DFT results

formula, space group, system, functional, remark, result, observed
InCu₃O₂, R-3m, "point defect F_O, 1 in every 8 substituted", PBEsol, -, D(E) averaged from about 0.4 eV below to about 0.4 eV above E_F 0.168 states/eV per atom, -
Ta4MnS8, P63/mmc, "neutral Ta vacancy (site 2 of 2), 26-atom cell", WC, doubtful, D(E) averaged from about 0.4 eV below to about 0.4 eV above E_F 0.414 states/eV per atom; spin polarization around the Fermi energy 22.03 %, -
L10 NiFe, -, "point defect Vac_Ni⁰, 32-atom simulation cell", PBEsol, -, D(E) averaged from about 0.4 eV below to about 0.4 eV above E_F 0.904 states/eV per atom; spin polarization around the Fermi energy -24.92 %; cell spin magnetic moment 50.29 Bohr magnetons; highest spin magnetic moment among all atomic sites 2.578 Bohr magnetons, -
CoNi3Si8, Cmmm, "neutral Si vacancy (next to 4 Ni), 24-atom cell", PBE, -, D(E) averaged from about 0.4 eV below to about 0.4 eV above E_F 0.264 states/eV per atom, -
CoWP, Pnma, -, PBEsol, -, D(E) averaged from about 0.4 eV below to about 0.4 eV above E_F 0.640 states/eV per atom, -
Sc6CdIn, P-6m2, "Al substituting for In, 1 in 6", r2SCAN, doubtful, D(E) averaged from about 0.4 eV below to about 0.4 eV above E_F 1.226 states/eV per atom, -
half-Heusler LiAlGe, -, -, WC, -, D(E) averaged from about 0.4 eV below to about 0.4 eV above E_F 0.044 states/eV per atom, -
CrB-type NbB, Cmcm, -, PBEsol, -, D(E) averaged from about 0.4 eV below to about 0.4 eV above E_F 0.236 states/eV per atom, -
cubic Laves phase YRh₂, -, -, PBEsol, "doubtful: the average over energy may be far from the value at the Fermi level itself, and can even change the other way", D(E) averaged from about 0.4 eV below to about 0.4 eV above E_F 0.701 states/eV per atom, -
ZrCl3, P63/mcm, -, rev-vdW-DF2, doubtful, D(E) averaged from about 0.4 eV below to about 0.4 eV above E_F 0.691 states/eV per atom, -
SrLaCuO₄, I4mm, "point defect Vac_O⁰ (next to 1 Cu and 1 La), 35-atom simulation cell", r2SCAN+D4, -, D(E) averaged from about 0.4 eV below to about 0.4 eV above E_F 0.241 states/eV per atom, -
MnPd2, Pnma, -, WC, -, D(E) averaged from about 0.4 eV below to about 0.4 eV above E_F 0.493 states/eV per atom; highest spin magnetic moment among all atomic sites 3.972 Bohr magnetons, "ordered moment 4 μB (orthorhombic, powder, for Mn, sample with 32 at% Mn, neutron diffraction)"
C15 SrIr₂, -, "point defect Vac_Ir⁰, 24-atom simulation cell", PBEsol, -, D(E) averaged from about 0.4 eV below to about 0.4 eV above E_F 0.915 states/eV per atom, -
HfB₂, Cmmm, -, LDA, -, D(E) averaged from about 0.4 eV below to about 0.4 eV above E_F 0.092 states/eV per atom, -
ordered Si₀.₅Ge₀.₂₅Sn₀.₂₅, P3m1, "point defect Hᵢ⁰, 32-atom simulation cell", PBEsol, -, D(E) averaged from about 0.4 eV below to about 0.4 eV above E_F 0.137 states/eV per atom, -
Ni3Fe, I4/mmm, "neutral Ni vacancy (site 2 of 2), 32-atom cell", PBE, doubtful, D(E) averaged from about 0.4 eV below to about 0.4 eV above E_F 1.027 states/eV per atom; spin polarization around the Fermi energy -55.33 %; cell spin magnetic moment 35.91 Bohr magnetons; highest spin magnetic moment among all atomic sites 2.871 Bohr magnetons, -
GeC, Imm2, "point defect Vac_C⁰ (site 1 of 3), 30-atom simulation cell", r2SCAN, -, D(E) averaged from about 0.4 eV below to about 0.4 eV above E_F 0.234 states/eV per atom, -
TiSi, Cmmm, -, PBE, -, D(E) averaged from about 0.4 eV below to about 0.4 eV above E_F 0.582 states/eV per atom, -
LaRuSi, P4/nmm, -, r2SCAN+rVV10, -, D(E) averaged from about 0.4 eV below to about 0.4 eV above E_F 0.654 states/eV per atom, -
GeSi₄C₄Sn, R3m, -, PBEsol, -, D(E) averaged from about 0.4 eV below to about 0.4 eV above E_F 0.143 states/eV per atom, -
Si₄C₃Ge, P-4m2, -, r2SCAN, -, D(E) averaged from about 0.4 eV below to about 0.4 eV above E_F 0.150 states/eV per atom, -
Al₄HfZrC₅, R3m, "point defect Vac_Al⁰ (site 2 of 4), 33-atom simulation cell", PBEsol, doubtful, D(E) averaged from about 0.4 eV below to about 0.4 eV above E_F 0.289 states/eV per atom, -
Si₂CGe, R3m, -, r2SCAN, -, D(E) averaged from about 0.4 eV below to about 0.4 eV above E_F 0.133 states/eV per atom, -
Ga₆N₂As₃Sb, Cm, -, RPBE, -, D(E) averaged from about 0.4 eV below to about 0.4 eV above E_F 0.122 states/eV per atom, -